Ge7Sb in R3m, No. 160 / HSEsol (remark: doubtful: the cell and its end members may not have kept one structure) / mixing energy relative to Sb and Ge in the R-3m structure 53.68 meV/atom
Ge5Sb3 in Pm-3m / HSEsol (remark: doubtful: the cell and its end members may not have kept one structure) / mixing energy relative to Sb and Ge in the R-3m structure 85.19 meV/atom